DFT results

Q: What does r2SCAN give for hafnium dioxide (Pca21) (polar orthorhombic structure, axes b < c < a, in shear on (110) along [001], other stresses relaxed)?
A: The true shear stress (at 9.2% shear strain) is 7.06 GPa.

Task: estimate the r2SCAN result for calcia (Fm-3m) (in shear on (001) along [110], other stresses relaxed).
Answer: true shear stress (at 21% shear strain) 12.8 GPa, true shear stress (at 24.5% shear strain) 13.5 GPa, true shear stress (at 28% shear strain) 13.6 GPa and true shear stress (at 31.5% shear strain) 13.3 GPa

Task: estimate the r2SCAN result for Ti2AlN (P63/mmc) (MAX-phase structure, in shear on (10-10) along [-12-10], other stresses relaxed).
Answer: true shear stress (at 21% shear strain) 21.3 GPa, true shear stress (at 24.5% shear strain) 22.2 GPa, true shear stress (at 26.2% shear strain) 22.1 GPa and true shear stress (at 28% shear strain) 20.8 GPa

Q: What does PBEsol give for RuSi (Pm-3m) (under a constant hydrostatic pressure of 8 GPa, in shear on (110) along [001], other stresses relaxed, stress and strain counted from the hydrostatic state) (remark: past the first instability in r2SCAN)?
A: The true shear stress (at 35% shear strain) is 19.8 GPa and the true shear stress (at 38.5% shear strain) is 19.5 GPa.

Q: What does r2SCAN give for niobium(III) nitride (Fm-3m) (under a constant hydrostatic pressure of 4 GPa, in shear on (110) along [1-10], other stresses relaxed, stress and strain counted from the hydrostatic state) (remark: in r2SCAN the structure is unstable, or nearly so, even before it's strained)?
A: The true shear stress (at 21% shear strain) is 27.2 GPa.

Q: What does PBEsol give for an ordered alloy formed by replacing 1 out of every 16 Ge atoms with B in germanium (Fd-3m) (neutral Ge15B cell of symmetry F-43m, in shear on (111) along [11-2], other stresses relaxed)?
A: The true shear stress (at 21% shear strain) is 5.27 GPa, the true shear stress (at 24.5% shear strain) is 5.19 GPa and the true shear stress (at 28% shear strain) is 5.09 GPa.

Q: What does r2SCAN give for iridium(IV) oxide (P42/mnm) (rutile-type structure, in shear on (010) along [001], other stresses relaxed) (remark: run without spin, though a magnetic state lies lower at the highest stress)?
A: The true shear stress (at 21% shear strain) is 24.6 GPa, the true shear stress (at 24.5% shear strain) is 28.3 GPa, the true shear stress (at 28% shear strain) is 31.2 GPa, the true shear stress (at 31.5% shear strain) is 34.0 GPa, the true shear stress (at 35% shear strain) is 36.2 GPa and the true shear stress (at 38.5% shear strain) is 38.0 GPa.

Task: estimate the PBEsol result for potassium tantalum oxide (Pm-3m) (cubic perovskite structure, in shear on (001) along [110], other stresses relaxed) (remark: past the first instability in r2SCAN).
Answer: true shear stress (at 7% shear strain) 6.98 GPa, true shear stress (at 10.5% shear strain) 10.5 GPa, true shear stress (at 14% shear strain) 14.2 GPa, true shear stress (at 17.5% shear strain) 17.9 GPa, true shear stress (at 21% shear strain) 21.7 GPa and true shear stress (at 24.5% shear strain) 25.4 GPa

Q: What does RPBE give for Ru2Al3 (I4/mmm) (Os2Al3-type structure, in shear on (010) along [100], other stresses relaxed)?
A: The true shear stress (at 1.4% shear strain) is 1.66 GPa, the true shear stress (at 3.5% shear strain) is 4.12 GPa, the true shear stress (at 7% shear strain) is 7.99 GPa, the true shear stress (at 10.5% shear strain) is 11.4 GPa, the true shear stress (at 14% shear strain) is 14.4 GPa and the true shear stress (at 17.5% shear strain) is 17.1 GPa.

Task: estimate the PBEsol result for CuAl2 (I4/mcm) (C16 structure, in shear on (110) along [001], other stresses relaxed).
Answer: true shear stress (at 1.4% shear strain) 0.53 GPa, true shear stress (at 3.5% shear strain) 1.20 GPa, true shear stress (at 7% shear strain) 2.02 GPa, true shear stress (at 10.5% shear strain) 2.82 GPa, true shear stress (at 14% shear strain) 4.50 GPa and true shear stress (at 17.5% shear strain) 5.93 GPa

Task: estimate the PBEsol result for Ge3N4 (P63/m) (β-Si3N4-type structure, in shear on (01-10) along [0001], other stresses relaxed).
Answer: true shear stress (at 19.2% shear strain) 10.6 GPa, true shear stress (at 20.2% shear strain) 10.8 GPa, true shear stress (at 21% shear strain) 10.8 GPa, true shear stress (at 21.4% shear strain) 10.4 GPa and true shear stress (at 21.9% shear strain) -0.72 GPa

Q: What does r2SCAN give for IrAl3 (P63/mmc) (Na3As-type structure, in shear on (01-10) along [2-1-10], other stresses relaxed)?
A: The true shear stress (at 1.4% shear strain) is 0.53 GPa, the true shear stress (at 3.5% shear strain) is 1.57 GPa, the true shear stress (at 7% shear strain) is 3.64 GPa, the true shear stress (at 10.5% shear strain) is 5.36 GPa, the true shear stress (at 14% shear strain) is 7.47 GPa and the true shear stress (at 17.5% shear strain) is 9.50 GPa.